DFT results

## interstitial H near the interface of monoclinic ZrO2(001) on amorphous SiO2, 1.5 Å into the amorphous SiO2 from interface 1, bonded to 1 O at charge +1, bonded to 1 Si at charge -1
hybrid DFT (HSE06) results
remark: one site in one model; the H stays a proton, with its electrons on the stack's own atoms
net spin polarization N↑ − N↓ in charge state 0: 1 μB
shortest bond length of the H atom, to O, charge state 0: 0.961 angstrom
IAO-based partial atomic charge on H at total charge 0: 0.44 e
Hirshfeld spin population of the most spin-polarized atom, Zr, charge state 0: 0.35 μB

## rutile TiO2 (P42/mnm), Ru on Ti's site, charge +1, spin 3/2, about D2h symmetry, nucleus: O with 3 Ti at 1.94 to 1.99 Å, 4.57 Å from the atom with the most spin, mean of 8 alike
PBEsol on HSE06 geometries results
remark: the sign means little, as η is near 1
eQV_zz/h at the ¹⁷O nucleus: 0.86 MHz

## orthorhombic ZrAl (Cmcm, no. 63), Cl at a vacancy of Al near Al on Zr's site
DFT (r2SCAN) results
remark: not checked against measurements; may depend on the cell's size
formation energy relative to that of off-center Cl on Zr's site: -0.88 eV

## cubic scandium oxide (Ia-3, no. 206), Nb_{Sc}, Wyckoff 8a site, 6-fold coordinated by O, mean neighbour distance 2.12 Å
DD-RSH-CAM results
full width at half maximum of the emission band at room temperature for hole capture at charge +1: 0.73 eV

## beta-Si3N4 (P63/m), C on Si's site, net spin 1 μB at charge -1 and 0 μB at charge -2
DFT (r2SCAN) results
remark: one charge is never the lowest (negative U); such values missed their lab check
reorganization energy in charge state -1, from the optimized geometry of charge state -2: 1.96 eV
Huang–Rhys factor for lattice relaxation after the charge-state change -2 → -1, evaluated in charge state -1: 35
energy of the effective phonon mode at charge -1, 1D configuration coordinate for the -1/-2 transition: 52 meV
reorganization energy in charge state -2, from the optimized geometry of charge state -1: 1.59 eV
Huang–Rhys factor for lattice relaxation after the charge-state change -1 → -2, evaluated in charge state -2: 19
energy of the effective phonon mode at charge -2, 1D configuration coordinate for the -1/-2 transition: 77 meV

## magnesium aluminate spinel (Fd-3m, no. 227), Ti_{Mg}
DD-RSH-CAM results
shortest Ti–O separation, defect charge +2: 1.81 angstrom
displacement of Ti from the lattice site in charge state +2: 0.00 angstrom
shortest Ti–O separation, defect charge +1: 1.92 angstrom
displacement of Ti from the lattice site in charge state +1: 0.00 angstrom
shortest Ti–O separation, defect charge 0: 2.03 angstrom
displacement of Ti from the lattice site in charge state 0: 0.00 angstrom

## cubic CoSi2 (cobalt disilicide) (Fm-3m, no. 225), vacancy-mediated migration of Hf, from Hf_Co plus V_Co, ground-state pair has Hf moved to the Si sublattice, rich-limit chemical potentials from the elements or vanishing vacancy formation energy, competing compounds neglected
RPBE on r2SCAN geometries results
remark: the same calculation in r2SCAN missed its lab check; a structure wasn't relaxed in its final electronic state; an upper bound; diffusion in real samples may be far faster
Ea for diffusion, equilibrium cv, Co-rich: 3.58 eV
Ea for diffusion, equilibrium cv, Si-rich: 2.34 eV

## initially bare α-MoO3(010), after replacing 7.0 O per nm² by S, reaction O(surface) + H2S(g) → S(surface) + H2O(g), periodic surface cell, 1.29 nm² in area
HSE06//r2SCAN+rVV10 results
remark: not checked against measurements; the slab may be too thin
mean ΔE_rxn from zero up to this coverage: -0.05 eV
coverage-averaged reaction energy, 5.4 nm⁻² → this coverage: -0.04 eV

## reaction Cu(hfac)(cod)(g) + 2 Al(CH3)3(g) → CuAl(s) + Al(hfac)(CH3)2(g) + 1/2 cod(g) + 1/2 cyclo[CHCHCHCHCHCHCHCH](g) + 1/2 C2H4(g) + 3 CH4(g), cod: 1,5-cyclooctadiene, hfac: hexafluoroacetylacetonate
r2SCAN+rVV10//rev-vdW-DF2 results
remark: this method missed its lab check, putting depositions too far uphill
ΔEel for the reaction: -2.73 eV
free energy change of the reaction at 200 °C, 1 bar of each gas: -4.00 eV
free energy change of the reaction at 300 °C, 1 bar of each gas: -4.25 eV
free energy change of the reaction at 400 °C, 1 bar of each gas: -4.49 eV

## cubic HfC (hafnium carbide) (Fm-3m, no. 225), vacancy-mediated migration of Ir, on the C sublattice, in a pair with one C vacancy
RPBE on r2SCAN geometries results
remark: not checked against measurements
vacancy–solute binding energy, positive for attraction: 0.36 eV

## reaction Ta((CH3)3CN)(N(CH3)2)2(NH)* + H* → Ta((CH3)3CN)(N(CH3)2)(NH)* + HN(CH3)2* on N-terminated ε-TaN(10-11)
optB88-vdW//rev-vdW-DF2 results
remark: this method puts whole depositions too far uphill
reaction energy with each species adsorbed separately: -0.41 eV

## amorphous In-Zn oxide (In:Zn = 5:1), defect-free, quenched sample 4
LAK ΔSCF on r2SCAN geometries results
remark: such values missed their lab check; a learned potential made the glass
shift in mean XPS binding energy difference (O 1s − In 3d), referenced to crystalline In2O3: -0.20 eV
shift in mean XPS binding energy difference (O 1s − Zn 2p), referenced to crystalline ZnO: -0.53 eV

## 3C-SiC (F-43m) containing 3.0×10²¹ cm⁻³ of substitutional Be_Si (6.25% of the Si sublattice), neutral impurities periodically arranged on sites of -43m symmetry, undoped crystal's r2SCAN cell dimensions, no spin-orbit interaction
LAK on r2SCAN geometries results
remark: not checked against measurements; another form is close in energy, and other methods may prefer it; one dopant per cell can't show mixed charge states
number of free holes per dopant atom: 2

## a-InGaO (In:Ga = 1:1), Ga atom (bonded to 5 O at 1.86 to 1.99 Å), defect-free quenched configuration #6
LAK on r2SCAN geometries results
remark: such values missed their lab check; a learned potential made the glass
⁷¹Ga NMR quadrupolar coupling parameter C_Q: 23.0 MHz

## hydroxylated α-Al2O3(0001) surface with 15.3 bridging OH groups per nm², band of the Al-O stretch of OH bonded to two Al (one mode per cell) at the reacting site after the step O-SiMe3* + AlMe3 → O-AlMe2* + SiMe4 (earlier: SiMe3(NMe2) binds at O-H and loses NMe2 as HNMe2), computational cell 1.4 nm² in area
rev-vdW-DF2 results
remark: such values missed their lab check in r2SCAN+rVV10; the product may have lower forms; less sure, as it couples to atoms that were held
harmonic wavenumber: 663 cm-1

## single oxygen vacancy near the interface between (100)-oriented orthorhombic HfO2 and the amorphous SiO2 beneath it, 2-coordinated site (all Si) in amorphous SiO2, 3.3 Å away from interface 2
HISS results
remark: one site in one model; the same calculation in HSE06 missed its lab check
ε(+2/0) above the valence band of orthorhombic-phase HfO2: 2.15 eV

## the transition state of the gas-phase ligand exchange Hf(C2H5)Cl3 + Zn(C2H5)2 → Hf(C2H5)2Cl2 + Zn(C2H5)Cl, singlet path
ωB97X-D3(BJ) results
imaginary frequency magnitude: 37 cm-1
additional inter-reactant Hf–H bond distance: 2.28 angstrom
Mayer bond order of the extra hafnium–hydrogen bond connecting the two reactant fragments: 0.14
additional inter-reactant Cl–Zn bond distance: 2.81 angstrom
Mayer bond order of the extra chlorine–zinc bond connecting the two reactant fragments: 0.16
total Hirshfeld charge of the reactant 1 fragment: -0.15 e

## zincblende zinc sulfide (F-43m, no. 216), Zr_{Zn}
DD-RSH-CAM results
maximum stable charge state, q_max: 2 e
lowest thermodynamically stable charge state: 0.00 e

## H-saturated Si(100)-2×1 (two H per dimer, one on each Si), reaction Si-H* + Si3H8 → Si-SiH2(SiH3)* + SiH4 (ligand exchange on a hydrogen-ended surface), simulation box cross-sectional area: 1.18 nm2
transition-state theory on HSE06-D3(BJ)//r2SCAN+rVV10 with a ωB97M-V cluster correction results
remark: not checked against measurements
decadic logarithm of the rate of passage over the barrier (s⁻¹ per empty site) starting from gas at 1 Torr and 100 °C: -26.0
decadic logarithm of the rate of passage over the barrier (s⁻¹ per empty site) starting from gas at 1 Torr and 200 °C: -20.5
decadic logarithm of the rate of passage over the barrier (s⁻¹ per empty site) starting from gas at 1 Torr and 300 °C: -16.9
decadic logarithm of the rate of passage over the barrier (s⁻¹ per empty site) starting from gas at 1 Torr and 400 °C: -14.3
log10 surface reaction rate constant (s⁻¹, from the adsorbed state, 100 °C): -21.9
log10 surface reaction rate constant (s⁻¹, from the adsorbed state, 200 °C): -14.7

## hydroxylated (101) face of α-cristobalite SiO2 with 4.9 OH nm⁻² present as single silanols, band of the Si-O stretch of OH bonded to Si (mixed with the bend of OH bonded to Si; motion of the slab's own bonds; the higher in wavenumber of 2 such; 2 modes per cell) at the reacting site after the step O-H* + SiMe3(OMe) → O-SiMe2(OMe)* + CH4, computational cell 1.6 nm² in area
rev-vdW-DF2 results
remark: not checked against measurements; the product may have lower forms
absolute IR intensity A per cell (E-field perpendicular to the surface): 7.7 km/mol

## the aqueous oxidation of the Ge-Si bond of Ge(OH)3-SiH3 (a cluster model of SiGe) by peracetic acid, 3 further explicit waters, etchant at 1 mol/L, an alternative to the lowest path found, multistep oxidation
PBE0-D3(BJ)/SMD//B3LYP-D4 results
remark: this method missed its lab check; ωB97M-V's barriers for Ge and SiGe are far above those from measured etch rates
ΔG‡ at 25 °C (maximum rise in G from the reactants or any prior minimum): 68.3 kJ/mol

## reaction Rh(C2H4)2(acac)* → Rh(CH3C(O)CHC(CH2)O)(C2H4)2* + H* on Rh(211) precovered with 7.3 CO per nm², 1.78 nm² cell, acac: acetylacetonate
harmonic transition-state theory on RPBE//rev-vdW-DF2 results
remark: may be too fast, as any rise to the separated fragments isn't counted
decadic logarithm of the reactive sticking coefficient at 300 °C in the absence of blocking by the layer: -35.1

## Si dangling bond back-bonded to three C atoms near the SiO2/4H-SiC(11-20) interface, 0.8 Å into the 4H-SiC from interface 1, total charge 0, reaction: Si-H + H2O → Si-OH + H2
hybrid DFT (HSE06) results
remark: one path at one site in one model; more than one step, with one saddle converged; the reactants have a lower arrangement; not checked against measurements
energy barrier from the initial state to the transition state: 1.57 eV

## NiGa (Pm-3m), (110) surface, 16.3 Å slab, relaxed in the 1×1 cell, cut between atomic planes 2.03 Å apart, with Ni and Ga outermost on both sides, for the Ni atom 2.23 Å below the outermost atom
DFT (r2SCAN) results
vertical shift from the bulk lattice site (positive towards the vacuum): -0.05 angstrom
lateral atomic relaxation from the bulk-truncated position: 0.00 angstrom
q_Bader: -0.33 e
d_min(Ni-Ga): 2.465 angstrom